DFT results

PBEsol gives barium hexafluoronickelate(IV) (BaNiF6) in No. 166 a volume of 13 Å³ per atom.
PBEsol predicts that In2GaAlO6 in No. 8 ((010) plane strained biaxially by +1%) has a volume of 12 Å³ per atom.
r²SCAN gives Rb3CoH6 in No. 225 a volume of 15 Å³ per atom.
r²SCAN predicts that HfZrCoSi2 in No. 12 has a volume of 16 Å³ per atom.
PET-MAD-S 1.6 (machine-learned potential) predicts that CdMg7S6Se2 in No. 156 has a volume of 24 Å³ per atom.
BEEF-vdW gives RuPt4NiSi4 in No. 38 a volume of 15 Å³ per atom.
PBEsol predicts that Au4Sn2BiSb in No. 69 has a volume of 23 Å³ per atom.
MACE-MPA-0 (machine-learned potential) predicts that CaHfN2O8 in No. 147 has a volume of 11 Å³ per atom.
MACE-MPA-0 (machine-learned potential) predicts that La4Bi3Te in No. 13 ((100) plane strained biaxially by +1%) has a volume of 37 Å³ per atom.
SevenNet-0 (machine-learned potential) gives Ni6Se in No. 166 a volume of 11 Å³ per atom.
LDA predicts that Ti2Co2Ag in No. 127 has a volume of 13 Å³ per atom.
HSE06 predicts that Zr2Nb2Ge3 in No. 12 has a volume of 18 Å³ per atom.